First-principles data

rev-vdW-DF2 run on CaBaSbI (R3m) finished: formation energy = -1.4 eV/atom
r2SCAN meta-GGA run on Ga3Mg14La2 (R-3m) finished: formation energy = -0.2 eV/atom